Computed values

| formula | theory | remark | result |
|---|---|---|---|
| K₀.₅Na₀.₅Ta₀.₅Nb₀.₅O₃–K₀.₅Ag₀.₅TaO₃ heterointerface on SrTiO₃(001) | a dielectric-dependent hybrid+SOC | this method failed a lab check: barrier for electrons | CBM of K₀.₅Ag₀.₅TaO₃ relative to K₀.₅Na₀.₅Ta₀.₅Nb₀.₅O₃ 0.309 eV |
| AlGaSb (93.75% Al)–InGaSb (18.75% In) heterointerface on GaSb(001) | HSE06+SOC | - | CBM of In₀.₁₈₇₅Ga₀.₈₁₂₅Sb relative to Al₀.₉₃₇₅Ga₀.₀₆₂₅Sb -0.518 eV; VBM of Al₀.₉₃₇₅Ga₀.₀₆₂₅Sb relative to In₀.₁₈₇₅Ga₀.₈₁₂₅Sb -0.481 eV; calculated band gap of Al₀.₉₃₇₅Ga₀.₀₆₂₅Sb 1.423 eV; calculated band gap of In₀.₁₈₇₅Ga₀.₈₁₂₅Sb 0.425 eV |